Formula & Symmetry & Functional & Remark & Result \\
\hline
Bi₄SeS₂ & R3̄m, #166 & r²SCAN+rVV10 & without scattering by electrons; metallic, and in good metals electrons carry most of the heat; the lattice part leaves out scattering by electrons, so may be too high & r2SCAN-BTE κl ∥ a at 300 K 2.14 W m⁻¹ K⁻¹; phonon thermal conductivity along b at 300 K from r²SCAN Boltzmann transport calculations 2.14 W m⁻¹ K⁻¹; κL,c(300 K) from DFT (r2SCAN) + phonon BTE 0.59 W m⁻¹ K⁻¹; directionally averaged lattice thermal conductivity κl at 300 K for a monoisotopic composition (Peierls–Boltzmann equation, r2SCAN) 1.63 W m⁻¹ K⁻¹; LTC in the direction of easiest heat flow at 300 K from the phonon Boltzmann equation at the r2SCAN level 2.14 W m⁻¹ K⁻¹ \\
CdAlON & Pmc21 & r2SCAN & - & r2SCAN-BTE κl ∥ a at 300 K 26.15 W m⁻¹ K⁻¹; phonon thermal conductivity along b at 300 K from r²SCAN Boltzmann transport calculations 15.49 W m⁻¹ K⁻¹; κL,c(300 K) from DFT (r2SCAN) + phonon BTE 19.80 W m⁻¹ K⁻¹; r2SCAN BTE mean free path Λ50 at 50% thermal conductivity accumulation at 300 K 161.6 nm; directionally averaged lattice thermal conductivity κl at 300 K for a monoisotopic composition (Peierls–Boltzmann equation, r2SCAN) 21.31 W m⁻¹ K⁻¹; proportion of heat-carrying phonon scattering due to four-phonon interactions in an r2SCAN BTE calculation at 300 K 8.1 % \\